Calculated properties

Within transition-state theory on r2SCAN+rVV10, the reaction P-O + HCl → P-Cl + H-O of one molecule with one P-O bond in borophosphosilicate glass (Si28B6P4O75, B:P:Si = 3:2:14) (P–O scission at a site chosen as representative, 1.56 Å bond, target P bound to 4 O, leaving-group O shared by 1 P and 1 Si with a bridging angle of 138°) (remark: not checked against measurements; the glass is a bond-switching model; rough, as the saddle's unstable mode wasn't resolved; no tunnelling or back reaction) is found to have a log10 of the pre-exponential factor in s⁻¹ at 25 °C, including the zero-point contribution of 11.4, a log10 of the pre-exponential factor in s⁻¹ at 400 °C, including the zero-point contribution of 11.6 and a log10 of the pre-exponential factor in s⁻¹ at 900 °C, including the zero-point contribution of 11.6.
Within transition-state theory on r2SCAN+rVV10, the reaction Si-O + CH3OH → Si-OCH3 + H-O of one molecule with one Si-O bond in amorphous SiO2 with one OH group to six Si (modelled as Si36O75H6) (at one 1.63 Å bond picked for a low transition state, with the attacked Si bonded to 4 O, and the leaving O to 2 Si at an angle of 138° to the bond) (remark: not checked against measurements; the glass is a bond-switching model; no tunnelling or back reaction) is found to have a log10 of the pre-exponential factor in s⁻¹ at 900 °C, including the zero-point contribution of 13.5.
The reaction Zr-O + H2 → Zr-H + H-O of one molecule with one Zr-O bond in a-Zr2Al2O7 (for one 2.17 Å bond chosen as representative, with 7 O around the Zr under attack and 1 Al plus 2 Zr around the leaving O, at 97° and 107° to the bond) was studied in transition-state theory on r2SCAN+rVV10 (remark: not checked against measurements; a learned potential made the glass; other bonds change too; rough, as the saddle's unstable mode wasn't resolved; the attacked bond doesn't fully break; no tunnelling or back reaction), where its log10 of the pre-exponential factor in s⁻¹ at 25 °C, including the zero-point contribution equals 12.7, its log10 of the pre-exponential factor in s⁻¹ at 400 °C, including the zero-point contribution equals 12.5 and its log10 of the pre-exponential factor in s⁻¹ at 900 °C, including the zero-point contribution equals 12.3.
Within transition-state theory on r2SCAN+rVV10, the reaction Ta-O + H2S → Ta-SH + H-O of one molecule with one Ta-O bond in a-Ta2O5 (single 2.01 Å bond picked for low TS energy, attacked Ta 5-fold coordinated by O, leaving O 3-fold coordinated by Ta with its other bonds at 100° and 141° to this one) (remark: not checked against measurements; a learned potential made the glass; rough, as the saddle's unstable mode wasn't resolved; the attacked bond doesn't fully break; the product is barely a minimum; no tunnelling or back reaction) is found to have a log10 of the pre-exponential factor in s⁻¹ at 25 °C, including the zero-point contribution of 13.5, a log10 of the pre-exponential factor in s⁻¹ at 400 °C, including the zero-point contribution of 12.9 and a log10 of the pre-exponential factor in s⁻¹ at 900 °C, including the zero-point contribution of 12.8.
Within transition-state theory on r2SCAN+rVV10, the reaction Si-O + H2S → Si-SH + H-O of one molecule with one Si-O bond in glassy phosphosilicate network of composition Si32P4O74 with 0.125 P atoms per Si (one site chosen for a low-lying TS, d(Si–O) = 1.63 Å, ∠Si–O–Si = 127°, 4 O on the attacked Si, 2 Si on the leaving O) (remark: not checked against measurements; the glass is a bond-switching model; no tunnelling or back reaction) is found to have a log10 of the pre-exponential factor in s⁻¹ at 900 °C, including the zero-point contribution of 12.1.
The reaction Si-CH3 + H2S → Si-SH + CH4 of one molecule with one Si-CH3 bond in hydrogenated amorphous silicon carbide (SiC:H) with 42% H (modelled as Si40C44H60) (at one 1.88 Å bond picked as typical, with the attacked Si bonded to 4 C, and the leaving C to 3 H and 1 Si at angles of 106°, 108° and 120° to the bond) was studied in transition-state theory on r2SCAN+rVV10 (remark: not checked against measurements; the glass is a bond-switching model; no tunnelling or back reaction), where its log10 of the pre-exponential factor in s⁻¹ at 900 °C, including the zero-point contribution equals 13.4.
The reaction Si-O + H2S → Si-SH + H-O of one molecule with one Si-O bond in hydrogen-free silicon oxycarbide glass with 9 atomic percent carbon (simulated as Si42C10O64) (at a typical Si–O–Si linkage of 131°, breaking bond 1.67 Å, target Si bonded to 3 O and 1 C, leaving O to 2 Si) was studied in transition-state theory on r2SCAN+rVV10 (remark: not checked against measurements; the glass is a bond-switching model; other bonds change too; the highest of 2 saddles; rough, as the saddle's unstable mode wasn't resolved; no tunnelling or back reaction), where its log10 of the pre-exponential factor in s⁻¹ at 900 °C, including the zero-point contribution equals 9.8.
Within transition-state theory on r2SCAN+rVV10, the reaction Hf-O + CH3OH → Hf-OCH3 + H-O of one molecule with one Hf-O bond in a-HfSiO4 (for one 2.11 Å bond chosen as representative, with 6 O around the Hf under attack and 1 Si plus 2 Hf around the leaving O, at 92° and 135° to the bond) (remark: not checked against measurements; a learned potential made the glass; other bonds change too; the attacked bond doesn't fully break; no tunnelling or back reaction) is found to have a log10 of the pre-exponential factor in s⁻¹ at 25 °C, including the zero-point contribution of 14.1, a log10 of the pre-exponential factor in s⁻¹ at 400 °C, including the zero-point contribution of 13.7 and a log10 of the pre-exponential factor in s⁻¹ at 900 °C, including the zero-point contribution of 13.6.